First-principles data

According to optB88-vdW//rev-vdW-DF2, the elementary step SiCl<sub>4</sub>* → SiCl<sub>3</sub>* + Cl* on the P-precovered (10.2 per nm²) Si-terminated IrSi(011) surface, axes b < a < c (slab cell with a surface area of 1.57 nm²) (remark: the same calculation in rev-vdW-DF2 missed its lab check on clean surfaces' barriers; DFT didn't follow the whole path) has an energy barrier for the surface reaction from the adsorbed initial state of 0.68 eV and a TS energy vs. gas-phase reactant of 0.22 eV.

At the r2SCAN on r2SCAN+rVV10 geometries level, a surface Hf atom (bonded to 4 O, and to O of the adsorbate; 0.9 Å below the adsorbate-free surface's top heavy atom) beside reacted HCOOH (split into CHO2 (on Hf) and H (on O)) on clean m-HfO<sub>2</sub>(001) (surface concentration Γ = 0.95 nm⁻²) (remark: the surface is metastable, as it has a lower form; other products may be lower) shows a Hf Bader charge (ground state) of 2.57 e and an atoms-in-molecules (AIM) charge on Hf with the core vacancy present and its charge counted of 2.72 e.

At the r2SCAN+rVV10 level, Hf<sub>0.5</sub>Zr<sub>0.5</sub>O<sub>2</sub> in the tetragonal P42/nmc phase with 6.25% lanthanum and 6.25% tantalum substitution on the cation sublattice (Hf<sub>14</sub>Zr<sub>14</sub>La<sub>2</sub>Ta<sub>2</sub>O<sub>64</sub> SQS supercell, one configuration, matched to the polar phase's (001) plane at +2% biaxial strain, own lowest-energy orientation) (remark: this method missed its lab check; the tetragonal cell is distorted, and is tetragonal only on average) shows an energy relative to the polar o-phase (Pca2_1) film of -18.6 meV per formula unit.

According to r2SCAN ΔSCF on r2SCAN+rVV10 geometries, a C atom (in C12H31MoN4; bonded to N and 3 C; one of 2 alike) of reacted Mo(NtBu)2(NMe2)2 (turned into C12H31MoN4 (with H from the slab, on O)) on a-Al<sub>2</sub>O<sub>3</sub> (7.2 OH/nm²) (surface concentration Γ = 0.45 nm⁻²) (remark: its lab check passed, but had no case like this; one small patch, and a learned potential made the glass; the surface is metastable, as it has a lower form; other products may be lower) has a C 1s core ionization energy (relative to the vacuum level of the surface with no adsorbate, calibrated using one experimental peak) of 291.49 eV.

At the r2SCAN level, wurtzite CdSe (P63mc) with Br on 1.39% of the Se sites (2.4×10²⁰ cm⁻³) (periodic array of neutral dopants, at the undoped r2SCAN+rVV10 lattice, no spin-orbit coupling) (remark: not checked against measurements) shows a Fermi level referenced to the CBM in the charged, jellium-compensated undoped cell with as many conduction electrons of 0.815 eV.

At the HSE06 level, a complex of a N dopant on an O site and a S dopant on an O site in β-gallium(III) oxide in No. 12 (charge 0, spin 1/2, on the O site with 3 Ga at a mean 1.91 Å and the O site with 3 Ga at a mean 1.87 Å, about C1 symmetry, nucleus: Ga with 4 O at 1.83 to 1.86 Å, 3.29 Å from the atom with the most spin) (remark: this charge is never the stable one) shows an atomic spin population (Voronoi partitioning) of -0.001 electrons and a p-orbital spin population in the atom's PAW sphere of -0.001 electrons.

At the G0W0@ωB97X-D3(BJ)//ωB97X-D3(BJ) level, gaseous TaCl4(NH2) (name: amidotetrachlorotantalum) (remark: not checked against measurements) shows an IE of occupied level 1, numbered from the top with degenerate levels merged of 11.0 eV, an IE of occupied level 2, numbered from the top with degenerate levels merged of 11.4 eV, an IE of occupied level 3, numbered from the top with degenerate levels merged of 11.8 eV, an IE of occupied level 4, numbered from the top with degenerate levels merged of 12.4 eV, an IE of occupied level 5, numbered from the top with degenerate levels merged of 12.8 eV and an IE of occupied level 6, numbered from the top with degenerate levels merged of 13.2 eV.

According to r2SCAN + one-dimensional multiphonon theory with HSE06 coupling, a complex of a vacancy on the Ge sublattice and an O interstitial in zinc-blende Si<sub>0.5</sub>Ge<sub>0.5</sub> in No. 216 (ordered alloy, total magnetic moment 1 μB for q = -1 and 0 μB for q = -2) (remark: the same atoms are lower as another defect; such values missed their lab check badly, and real capture can be far faster) has a direct MPE electron capture cross section at 300 K (initial charge -1) of 1.7e-16 cm².